Computed values

When LiMgZn3Al (space group R3m) is calculated with r2SCAN+D3(BJ), the enthalpy of mixing ΔH_mix from the R-3m end members Mg2Zn3Al and Li2Zn3Al is -21.30 meV/atom. We ran r2SCAN on Li3MgZn6Al2 (space group R3m, rhombohedral) (remark: doubtful) and found that its enthalpy of mixing ΔH_mix from the R-3m end members Mg2Zn3Al and Li2Zn3Al is -16.51 meV/atom.